DFT results

We ran SevenNet-0+D3(BJ) (machine-learned potential) on SnSi2O6 in C2 (-2.4% biaxial strain in the (001) plane) and found that its energy relative to the unstrained cell is 3.317 meV/atom and its mean in-plane stress, positive in tension is -1.646 GPa. We ran PET-OMat-S (machine-learned potential) on RuNi$_{2}$Si$_{6}$ in P-3m1 (+3% shear deformation between [11-20] and [1-100]) and found that its energy relative to the unstrained cell is 1.116 meV/atom and its shear stress is 0.847 GPa. We ran RPBE on half-Heusler ScAuSn in F-43m (-1.5% uniaxial strain along [001]) and found that its energy relative to the unstrained cell is 1.437 meV/atom and its uniaxial stress, positive in tension is -1.264 GPa. We ran spline MEAM (force field) on 2H-elemental silicon ((10-10) in-plane biaxial strain of +1%) and found that its energy relative to the unstrained cell is 2.736 meV/atom and its mean in-plane stress, positive in tension is 2.211 GPa.